Simulation summary

Task: estimate the r2SCAN on r2SCAN+rVV10 geometries result for the adsorbed product of the step WF5* → WF4* + F* (earlier: WF6 dissociates at its bond to F) on clean (-111) face of HfO₂ in the monoclinic phase (0.76 nm⁻² coverage) (remark: the product may have lower forms).
Answer: ΔVL on adsorption with respect to the adsorbate-free substrate 0.69 eV

Task: estimate the r²SCAN result for Ir on Nb's site in Nb (space group Im-3m) (remark: not checked against measurements).
Answer: solution energy of Ir relative to bulk Ir -1.96 eV

Task: estimate the transition-state theory on r2SCAN+rVV10 result for the reaction Si-O + CH3OH → Si-OCH3 + H-O of one molecule with one Si-O bond in phosphosilicate glass with one P to eight Si (modelled as Si32P4O74) (at one 1.63 Å bond picked for a low transition state and for a low product, with the attacked Si bonded to 4 O, and the leaving O to 2 Si at an angle of 126° to the bond) (remark: not checked against measurements; the glass is a bond-switching model; no tunnelling or back reaction).
Answer: pre-exponential factor including the ZPE term at 25 °C (log10 of the value in s⁻¹) 13.1, lg k at 400 °C (rate constant k in s⁻¹, reactant molecule already beside the bond) 6.9, log10 of the reaction rate per bond in s⁻¹ at 400 °C, in equilibrium with the gas at 1 bar 2.3, pre-exponential factor including the ZPE term at 400 °C (log10 of the value in s⁻¹) 12.2, lg k at 900 °C (rate constant k in s⁻¹, reactant molecule already beside the bond) 8.9 and log10 of the reaction rate per bond in s⁻¹ at 900 °C, in equilibrium with the gas at 1 bar 3.2

Q: What does r2SCAN on HSE06 geometries give for La on Al's site next to interstitial O in alpha-Al2O3 (space group R-3c) (charge +1, spin 1/2, about C1 symmetry, nucleus: O with 3 Al at 1.81 to 1.93 Å and 1 La at 2.16 Å, 2.4 Å from the atom with the most spin)?
A: The ¹⁷O nuclear quadrupole coupling e²Qq/h is 3.13 MHz and the local spin population from Voronoi analysis is 0.027 electrons.